PBE+D3(BJ) gives HfTaSi2O8 [C2/m] (remark: doubtful) a density of states within about 0.4 eV of the Fermi level of 0.088 states/eV per atom.